DFT results

We ran transition-state theory on optB88-vdW//r2SCAN+rVV10 on the reaction Hf(NMe2)4 → C8H23HfN4* + H* (by C-H scission; Hf(NMe2)4 = tetrakis(dimethylamido)hafnium) at a full inhibitor layer of methanesulfonic acid (bound by MeSO3H → CH3SO3* + ½ H2; 5.7 per nm²), less one molecule per cell, on clean (0001) surface of ruthenium (1.57 nm² cell, gas at 10 Pa) (remark: not checked against measurements; a product has no bond to the surface, and might desorb; the inhibitors move aside, over an unknown barrier; with estimated vibrations) and found that its log10 of the backward rate constant (s⁻¹) at 250 °C is 4.4.
When the reaction RuO4 → RuO3* + O* at a full inhibitor layer of butanal (bound by butanal → C4H7O* + ½ H2; 5.6 per nm²) on TiN (100), bare (1.78 nm² cell, gas at 10 Pa) is calculated with transition-state theory on r2SCAN+rVV10 (remark: not checked against measurements; a higher saddle may lie on the way; each molecule is taken to wait as the bound ion; from a constrained structure, not a true saddle; its electronic state is in doubt; other bonds change too; the inhibitors move aside, over an unknown barrier; the top may be a constrained point on the way into the layer; with estimated vibrations), the log10 of the backward rate constant (s⁻¹) at 250 °C is -53.8.